DFT results

Task: estimate the PBEsol+D3 result for a neutral gallium-site vacancy (site 3 of 7) in ordered In₀.₁₂₅Ga₀.₈₇₅As (P1, #1) (calculated in a cell of 32 atoms) (remark: doubtful).
Answer: total spin moment ms of the cell 0.300 μB and largest local spin magnetic moment μ_spin 0.088 μB